PdSeS [P213, cubic] by DFT-r2SCAN (remark: doubtful: the cell and its end members may not have kept one structure) → enthalpy of mixing ΔH_mix from the Pa-3 end members PdSe2 and PdS2 20.02 meV/atom